Computed values

r²SCAN+U gives Mg3CoO4 (Cmmm) (remark: without LO-TO splitting) an ω_max(Γ) of 585 cm-1.
HSE06 predicts that SrTb2S4 (Pnma) has an electronic dielectric constant of 5.33, a refractive index of 2.31, an optical birefringence of 0.069, a sub-bandgap reflectance of 0.156 and an electronic polarizability of 24.5 Å³ per formula unit.